DFT results

Q: What does r²SCAN+rVV10 give for initially clean Cu(111) after adsorption of 27.3 H atoms per nm² (cell area 0.66 nm²) (remark: a rebuilt layer, which a real surface needn't reach; from a provisional projection)?
A: The average H–Cu ICOHP of added H bonded to 3 Cu is -1.35 eV and the mean BO(H–Cu) by ICOBI, added H bonded to 3 Cu is 0.17.